The Sc_{Sr} defect in SrH4N2 [Fddd] (1 of 4 replaced) was studied in DD-RSH-CAM, where its theoretical E_LUMO − E_HOMO equals 0.000 eV.
Within DFT-PBEsol, the Au_{Pt} defect (site 3 of 3) in Pt3SnSeS7 [Cm] (8.33% Au doping) is found to have a theoretical E_LUMO − E_HOMO of 0.054 eV.
Within PBEsol+D3, the neutral Va_{Cu} defect in LaCuO3 [P2_1/c] (calculated in a cell of 40 atoms) is found to have a theoretical E_LUMO − E_HOMO of 0.168 eV.
Hg substituting for Tl in NaTl2AlF6 [Fm-3m] (1 in 8) was studied in DD-RSH-CAM, where its theoretical E_LUMO − E_HOMO equals 3.438 eV, its net magnetic moment of the simulation cell (spin only) equals 1 μ_B and its largest single-site spin moment (m_max) equals 0.618 μ_B.
Within GAM, the Sn_{As} defect (next to 1 Al and 3 In) in In2Al3As2Sb3 [Cm] (1 of 6 replaced) is found to have a theoretical E_LUMO − E_HOMO of 0.000 eV.
Se substituting for S in Cd2Hg2STe3 [R3m] (1 in 4) was studied in HSE12s, where its theoretical E_LUMO − E_HOMO equals 0.194 eV.
Within GFN1-xTB (tight binding), Si13C [Imm2] is found to have a theoretical E_LUMO − E_HOMO of 0.179 eV.
Within optB88-vdW, In5AlAsSb5 [Cm] is found to have a theoretical E_LUMO − E_HOMO of 0.043 eV.
Na2RhF6 [P-31m] was studied in hybrid DFT (HSE06), where its theoretical E_LUMO − E_HOMO equals 2.143 eV and its largest single-site spin moment (m_max) equals 0.797 μ_B.
Within hybrid DFT (HSE06), Sb substituting for Cd in K2CdSn [Cmcm] (1 in 8) is found to have a theoretical E_LUMO − E_HOMO of 0.000 eV.
Within BEEF-vdW, Li substituting for Cd in CdSe [Fm-3m] (12.5% Li) is found to have a theoretical E_LUMO − E_HOMO of 0.000 eV.
Within r2SCAN0, S substituting for O in K5PtAuO2 [P4/mmm] (25% S) is found to have a theoretical E_LUMO − E_HOMO of 1.844 eV.
Within WC, Mn substituting for Ti in TiS2 [I41/amd] (1 in 8) is found to have a theoretical E_LUMO − E_HOMO of 0.000 eV.
The Mn_{Sb} defect (6-fold site) in Sb4Te3 [R-3m] (1 of 28 replaced) was studied in TM (remark: doubtful: the moment doesn't fit the electron count, so bands are partly filled on this k-mesh), where its theoretical E_LUMO − E_HOMO equals 0.000 eV.
The Ti_{Sn} defect in rock-salt tin(II) telluride [Fm-3m] (1 of 16 replaced) was studied in r2SCAN0 (remark: doubtful: the run may have ended in a false, metastable or unconverged electronic or spin state), where its theoretical E_LUMO − E_HOMO equals 0.000 eV.
F substituting for O (next to 1 Ru) in Ba3CaRu2O9 [P63/mmc] (1 in 18) was studied in WC (remark: not the ground state), where its theoretical E_LUMO − E_HOMO equals 0.000 eV.
The N_{O} defect in dicesium uranyl tetrachloride (Cs2UO2Cl4) [C2/m] (25% N doping) was studied in hybrid DFT (HSE06), where its theoretical E_LUMO − E_HOMO equals 2.003 eV, its net magnetic moment of the simulation cell (spin only) equals 1 μ_B and its largest single-site spin moment (m_max) equals 0.588 μ_B.
The As_{Se} defect (site 2 of 2) in Mo4SSe2Te5 [Cm] (1 of 4 replaced) was studied in hybrid DFT (HSE06), where its theoretical E_LUMO − E_HOMO equals 0.000 eV.
SrCu2B2O6 [I4/mcm] was studied in HSE12s (remark: not the ground state), where its theoretical E_LUMO − E_HOMO equals 4.778 eV and its largest single-site spin moment (m_max) equals 0.773 μ_B.
The Mn_{Sc} defect (site 2 of 5) in YSc5InN7 [R3m] (1 of 15 replaced) was studied in DFT-PBEsol (remark: doubtful: the moment doesn't fit the electron count, so bands are partly filled on this k-mesh), where its theoretical E_LUMO − E_HOMO equals 0.000 eV.
The Mn_{V} defect in vanadium oxydifluoride (VOF2) [Pnn2] (1 of 8 replaced) was studied in OFR2, where its theoretical E_LUMO − E_HOMO equals 0.000 eV.
Within hybrid DFT (HSE06), Ga8PAs7 [R3] is found to have a theoretical E_LUMO − E_HOMO of 0.151 eV.
The neutral Va_{B} defect (site 4 of 8) in B8PAs6Sb [Cm] (calculated in a cell of 32 atoms) was studied in hybrid DFT (HSE06), where its theoretical E_LUMO − E_HOMO equals 0.000 eV.
Within GW (G0W0 from r2SCAN), the neutral Zn_{Cu} defect in Zn-kapellasite (H6Cu3ZnO6Cl2) (calculated in a cell of 36 atoms) is found to have a theoretical E_LUMO − E_HOMO of 3.654 eV.